Computed values

Cd4ZnSTe4 (space group R3m), -1% biaxial strain in the (11-20) plane by SCAN+rVV10 → theoretical band gap 0.6 eV
tetragonal ordered Cs0.5Rb0.5CdP (space group P4mm), (001) biaxial strain, ε = +1.6% by r2SCAN+D4+SOC → volume 29 Å³ per atom
monoclinic ordered Hf0.5Ti0.5MoN (space group Pm) by DFT (r2SCAN) → volume 13 Å³ per atom
cubic Si4GeC3 (space group P-43m) by DFT (PBEsol) → volume 13 Å³ per atom
RuPt2Cd (space group P4/mmm) by DFT (PBEsol) → energy of formation -0.1 eV per atom
trigonal AlGaBP3 (space group P3m1), (0001) biaxial strain, ε = -0.75% by hybrid DFT (HSE06) → theoretical band gap 1.6 eV
tetragonal Ga3Fe (space group P4_2/mnm) by hybrid DFT (HSE06) → theoretical smallest direct gap 1.545 eV
InGa3Te4I4 (space group P1) by r2SCAN+D3(BJ) (remark: doubtful) → static permittivity 8
cubic GaTi3B (space group Pm-3m) by DFT (r2SCAN) → lattice constant a 4.233 Å, density 4.907 g/cm³, mean distance to the nearest neighbour 2.292 Å
orthorhombic Sc2RbCl7 (space group Cmmm), (001) biaxial strain, ε = +3% by r2SCAN+D3(BJ) → theoretical band gap 2.8 eV
rhombohedral AuKF6 (space group R-3), fixed RbAuF6 cell by r2SCAN+D3(BJ)-ATM → static permittivity 6
2H-MoTe2, uniaxially strained by -0.5% along [1-100] by DFT (LDA) → energy relative to the unstrained cell 0.255 meV/atom, uniaxial stress, positive in tension -0.654 GPa
B2 AlPd (space group Pm-3m) by DFT (PBEsol) → volume 14 Å³ per atom
rhombohedral Bi2S3 (space group R-3c) by r2SCAN+D4 → static permittivity 86 [experiment: Bi2S3 (Pnma): static permittivity = 100 (single crystal)]
trigonal MoCaAsO6 (space group P312) by PET-OMat-S (machine-learned potential) → shear modulus (Hill average) 32.73 GPa, Young's modulus (Hill average) 88.78 GPa, elastic constant C11 213.8 GPa, elastic constant C12 155.7 GPa, elastic constant C13 49.07 GPa, elastic constant C33 107.5 GPa
AlTa3C2 MAX phase, uniaxially strained by +1.5% along [0001] by DFT (PBEsol) (remark: without LO-TO splitting) → top optical phonon 702 cm⁻¹
tetragonal InSc6N7 (space group I4/mmm) by DFT (PBEsol) → volume 11 Å³ per atom
Nb2VN3 (space group Amm2) by hybrid DFT (HSE06) → energy of formation -1.2 eV per atom
monoclinic ordered Al1.5In0.5S2Se (space group Cm) by DFT (r2SCAN) (remark: without LO-TO splitting) → top optical phonon 483 cm⁻¹
tetragonal AuFeBa2N (space group P4/mmm) by DFT (r2SCAN) → energy of formation -0.5 eV per atom
cubic ordered ZrRhAs0.75P0.25 (space group P-43m) by DFT (PBEsol) → longitudinal speed of sound in a polycrystal 5.619 km/s, transverse speed of sound in a polycrystal 2.822 km/s, elastic Debye temperature 359.3 K
orthorhombic Mg6Ni3RhCo2 (space group Immm), (001) biaxial strain, ε = -1% by r2SCAN+SOC → density of states within about 0.4 eV of the Fermi level 0.630 states/eV per atom, energy relative to the unstrained cell 2.026 meV/atom, mean in-plane stress, positive in tension -2.415 GPa
tetragonal SnZnBeSiAs4 (space group I-4) by DFT (LDA) → theoretical smallest direct gap 0.807 eV
trigonal SnHf2S6 (space group P-3m1), pressurized to 0.5 GPa by DFT (LDA) → volume 21 Å³ per atom
monoclinic K2Te5 (space group C2/m) by PET-OMAD-S (machine-learned potential) → volume 36 Å³ per atom
triclinic Hg4Mg2Se3S3 (space group P1) by WC → mean electron mass 0.06 electron masses
orthorhombic ordered Sr0.5Ca0.5AgZnSi2 (space group C222) by DFT (r2SCAN) → volume 19 Å³ per atom
rhombohedral BiY6O12 (space group R-3), -4.5% (11-20) biaxial strain, out-of-plane dimension fixed by DFT (PBEsol) → lowest optical phonon at the zone centre (negative if imaginary) 132.0 cm⁻¹
rhombohedral SnIn2S (space group R-3m) by hybrid DFT (HSE06) → volume 25 Å³ per atom
monoclinic ordered In0.5Ga0.25Al0.25P0.5As0.5 (space group Cm) by GW (G0W0 from HSE06) → theoretical band gap 1.7 eV
tetragonal Al6AgTi (space group P4/mmm) by DFT (r2SCAN) → energy of formation -0.1 eV per atom
ZrPbPtS6 (space group P3m1), on the lattice of ZrSnPtS6 by rVV10 → lowest optical phonon at the zone centre (negative if imaginary) 21.60 cm⁻¹